First-principles data

r2SCAN predicts that Y3Au2Al3 [P-62m] has a width of hyperbolic range of 0.00 eV and a mean interband ε2 from 800 to 2500 nm of 44.

r²SCAN+U gives MgCoMn3O8 [R-3m] a mean spins with what they induce (Co) of 3 μB and a mean spins with what they induce (Mn) of 3 μB.